DFT results

Crystal	Symmetry	Theory	Result
HfLaPd6	#123	r2SCAN meta-GGA	per-atom electron population of the occupied Pd(4d) states 9.3; centroid of the occupied Pd 4d PDOS (E_F = 0) -3.18 eV
Fe2O9ScSr3	#164	r2SCAN+U	per-atom electron population of the occupied Fe(3d) states 5.6; centroid of the occupied Fe 3d PDOS (E_F = 0) -5.83 eV; per-atom electron population of the occupied Sc(3d) states 1.3; centroid of the occupied Sc 3d PDOS (E_F = 0) -3.02 eV; per-atom electron population of the occupied O(2p) states 5.1; centroid of the occupied O 2p PDOS (E_F = 0) -2.35 eV
Co5Fe3	#5	r2SCAN meta-GGA	per-atom electron population of the occupied Fe(3d) states 6.7; centroid of the occupied Fe 3d PDOS (E_F = 0) -3.27 eV; per-atom electron population of the occupied Co(3d) states 7.7; centroid of the occupied Co 3d PDOS (E_F = 0) -3.13 eV
AsFeNi	#6	r2SCAN meta-GGA	per-atom electron population of the occupied As(4p) states 4.0; centroid of the occupied As 4p PDOS (E_F = 0) -5.28 eV
S6SnTe2	#12	r2SCAN+rVV10	per-atom electron population of the occupied Sn(5s) states 1.2; tin 5s band centre (filled states only, valence band top at zero) -8.39 eV; per-atom electron population of the occupied Sn(5p) states 2.0; per-atom electron population of the occupied Te(5s) states 2.0; tellurium 5s band centre (filled states only, valence band top at zero) -11.31 eV; per-atom electron population of the occupied Te(5p) states 3.0
Ca2IrZn2	Immm	r2SCAN meta-GGA	per-atom electron population of the occupied Ir(5d) states 8.7; centroid of the occupied Ir 5d PDOS (E_F = 0) -2.01 eV; per-atom electron population of the occupied Zn(3d) states 10; centroid of the occupied Zn 3d PDOS (E_F = 0) -7.30 eV
NiNpCl6	P-31m	r2SCAN+U+rVV10	per-atom electron population of the occupied Ni(3d) states 8.3; nickel 3d band centre (filled states only, valence band top at zero) -3.73 eV; per-atom electron population of the occupied Np(6d) states 2.1; per-atom electron population of the occupied Np(5f) states 3.9; neptunium 5f band centre (filled states only, valence band top at zero) -0.63 eV; per-atom electron population of the occupied Cl(3p) states 5.3
CmCO	#12	r2SCAN meta-GGA	per-atom electron population of the occupied O(2p) states 4.8; oxygen 2p band centre (filled states only, valence band top at zero) -2.81 eV
As3BiCu4Sr2	#115	r2SCAN meta-GGA	per-atom electron population of the occupied As(4s) states 1.8; centroid of the occupied As 4s PDOS (E_F = 0) -11.12 eV; per-atom electron population of the occupied As(4p) states 4.3; centroid of the occupied As 4p PDOS (E_F = 0) -3.28 eV
As3CuIr4La2	#115	r2SCAN meta-GGA	per-atom electron population of the occupied La(5d) states 2.2; centroid of the occupied La 5d PDOS (E_F = 0) -3.15 eV; per-atom electron population of the occupied La(4f) states 0.2; centroid of the occupied La 4f PDOS (E_F = 0) -2.13 eV; per-atom electron population of the occupied Ir(5d) states 8.0; centroid of the occupied Ir 5d PDOS (E_F = 0) -3.20 eV
AuPu2Tc	#123	r2SCAN meta-GGA	per-atom electron population of the occupied Au(5d) states 9.6; centroid of the occupied Au 5d PDOS (E_F = 0) -4.79 eV
CaLa2Mg	#123	r2SCAN meta-GGA	per-atom electron population of the occupied La(5d) states 2.7; centroid of the occupied La 5d PDOS (E_F = 0) -0.92 eV; per-atom electron population of the occupied La(4f) states 0.1; centroid of the occupied La 4f PDOS (E_F = 0) -0.57 eV
BrClCu2IK	#11	r2SCAN+rVV10	per-atom electron population of the occupied K(3p) states 6.0; potassium 3p band centre (filled states only, valence band top at zero) -13.38 eV; per-atom electron population of the occupied Cu(3d) states 9.8; copper 3d band centre (filled states only, valence band top at zero) -1.26 eV; per-atom electron population of the occupied I(5p) states 5.3; iodine 5p band centre (filled states only, valence band top at zero) -3.25 eV
TlGdTe2	R-3m	r2SCAN+rVV10	per-atom electron population of the occupied Tl(6s) states 1.9; thallium 6s band centre (filled states only, valence band top at zero) -5.29 eV; per-atom electron population of the occupied Tl(6p) states 1.0; per-atom electron population of the occupied Gd(5d) states 1.9; per-atom electron population of the occupied Gd(4f) states 7.1; gadolinium 4f band centre (filled states only, valence band top at zero) -5.93 eV
Mg6Ni2Rh	#71	r2SCAN meta-GGA	per-atom electron population of the occupied Ni(3d) states 9.1; centroid of the occupied Ni 3d PDOS (E_F = 0) -1.69 eV; per-atom electron population of the occupied Rh(4d) states 9.0; centroid of the occupied Rh 4d PDOS (E_F = 0) -2.01 eV
CdS4Y2 thiospinel	-	r2SCAN+rVV10	per-atom electron population of the occupied Y(4d) states 1.7; per-atom electron population of the occupied Cd(4d) states 10; cadmium 4d band centre (filled states only, valence band top at zero) -7.50 eV; per-atom electron population of the occupied S(3p) states 4.9; sulfur 3p band centre (filled states only, valence band top at zero) -1.67 eV
Cl9K3Mn2Sn	#164	r2SCAN+U+rVV10	per-atom electron population of the occupied K(3p) states 6.0; potassium 3p band centre (filled states only, valence band top at zero) -13.44 eV; per-atom electron population of the occupied Mn(3d) states 5.2; manganese 3d band centre (filled states only, valence band top at zero) -3.48 eV; per-atom electron population of the occupied Sn(5s) states 1.9; tin 5s band centre (filled states only, valence band top at zero) -4.58 eV
K5P4SrTa	#9	r2SCAN+rVV10	per-atom electron population of the occupied K(3p) states 6.0; potassium 3p band centre (filled states only, valence band top at zero) -14.19 eV; per-atom electron population of the occupied Ta(5d) states 3.9; per-atom electron population of the occupied P(3p) states 4.5; phosphorus 3p band centre (filled states only, valence band top at zero) -1.12 eV
MoPdPt14	P4/mmm	r2SCAN meta-GGA	per-atom electron population of the occupied Mo(4d) states 5.0; centroid of the occupied Mo 4d PDOS (E_F = 0) -3.55 eV; per-atom electron population of the occupied Pd(4d) states 9.2; centroid of the occupied Pd 4d PDOS (E_F = 0) -2.89 eV; per-atom electron population of the occupied Pt(5d) states 8.9; centroid of the occupied Pt 5d PDOS (E_F = 0) -3.48 eV
Ga2In3Sn2	#12	r2SCAN meta-GGA	per-atom electron population of the occupied In(5s) states 1.3; centroid of the occupied In 5s PDOS (E_F = 0) -4.49 eV; per-atom electron population of the occupied In(5p) states 1.6; centroid of the occupied In 5p PDOS (E_F = 0) -3.71 eV; per-atom electron population of the occupied Ga(4s) states 1.2; centroid of the occupied Ga 4s PDOS (E_F = 0) -5.90 eV
AlMn	#141	r2SCAN meta-GGA	per-atom electron population of the occupied Mn(3d) states 5.8; centroid of the occupied Mn 3d PDOS (E_F = 0) -2.29 eV; per-atom electron population of the occupied Al(3p) states 2.5; centroid of the occupied Al 3p PDOS (E_F = 0) -3.54 eV
BaGa3Pt2	#63	r2SCAN meta-GGA	per-atom electron population of the occupied Ga(4p) states 2.4; centroid of the occupied Ga 4p PDOS (E_F = 0) -3.65 eV
CuSbTe2	Pnma	r2SCAN+rVV10	per-atom electron population of the occupied Te(5s) states 1.8; tellurium 5s band centre (filled states only, valence band top at zero) -11.65 eV; per-atom electron population of the occupied Te(5p) states 4.4; tellurium 5p band centre (filled states only, valence band top at zero) -3.21 eV
Rb2Ag2BaI6	C2/m	r2SCAN+rVV10	per-atom electron population of the occupied Rb(4p) states 6.0; rubidium 4p band centre (filled states only, valence band top at zero) -10.35 eV; per-atom electron population of the occupied Ag(4d) states 9.9; silver 4d band centre (filled states only, valence band top at zero) -2.88 eV; per-atom electron population of the occupied Ba(5p) states 6.0; barium 5p band centre (filled states only, valence band top at zero) -12.59 eV
Ir5Ga4Al	P4/mmm	r2SCAN meta-GGA	per-atom electron population of the occupied Al(3p) states 2.1; centroid of the occupied Al 3p PDOS (E_F = 0) -5.64 eV
CuIn4IrSr2	#38	r2SCAN meta-GGA	per-atom electron population of the occupied In(5p) states 2.4; centroid of the occupied In 5p PDOS (E_F = 0) -2.62 eV
Cu2MnPd4Te	#166	r2SCAN meta-GGA	per-atom electron population of the occupied Te(5s) states 1.7; centroid of the occupied Te 5s PDOS (E_F = 0) -12.58 eV; per-atom electron population of the occupied Te(5p) states 4.2; centroid of the occupied Te 5p PDOS (E_F = 0) -4.97 eV
TiNbNi	Fddd	r2SCAN meta-GGA	per-atom electron population of the occupied Ti(3d) states 2.8; centroid of the occupied Ti 3d PDOS (E_F = 0) -1.67 eV; per-atom electron population of the occupied Nb(4d) states 4.4; centroid of the occupied Nb 4d PDOS (E_F = 0) -2.08 eV; per-atom electron population of the occupied Ni(3d) states 8.7; centroid of the occupied Ni 3d PDOS (E_F = 0) -2.71 eV
Tl2SeCl6	Fm-3m	r2SCAN+rVV10	per-atom electron population of the occupied Tl(6s) states 2.0; thallium 6s band centre (filled states only, valence band top at zero) -2.82 eV; per-atom electron population of the occupied Tl(6p) states 0.7; per-atom electron population of the occupied Se(4p) states 3.0; per-atom electron population of the occupied Cl(3p) states 5.3; chlorine 3p band centre (filled states only, valence band top at zero) -1.78 eV
As2NiSr2	#12	r2SCAN meta-GGA	per-atom electron population of the occupied Ni(3d) states 9.0; centroid of the occupied Ni 3d PDOS (E_F = 0) -1.50 eV; per-atom electron population of the occupied As(4s) states 1.7; centroid of the occupied As 4s PDOS (E_F = 0) -10.48 eV; per-atom electron population of the occupied As(4p) states 4.4; centroid of the occupied As 4p PDOS (E_F = 0) -2.46 eV
Al2Ca3Ga9	#71	r2SCAN meta-GGA	per-atom electron population of the occupied Ga(4s) states 1.1; centroid of the occupied Ga 4s PDOS (E_F = 0) -6.49 eV; per-atom electron population of the occupied Ga(4p) states 2.3; centroid of the occupied Ga 4p PDOS (E_F = 0) -3.48 eV; per-atom electron population of the occupied Al(3p) states 2.1; centroid of the occupied Al 3p PDOS (E_F = 0) -3.98 eV
MgAg2Zn4	Cm	r2SCAN meta-GGA	per-atom electron population of the occupied Ag(4d) states 9.9; centroid of the occupied Ag 4d PDOS (E_F = 0) -5.55 eV; per-atom electron population of the occupied Zn(3d) states 10; centroid of the occupied Zn 3d PDOS (E_F = 0) -7.80 eV